Calculated properties

rhombohedral LaAlO3 (R-3c), N on O's site next to Sr on La's site
functional: HSE06
E_bind for EF at midgap (isolated defects minus complex): -0.22 eV
E_bind for EF at the CBM (isolated defects minus complex): -0.22 eV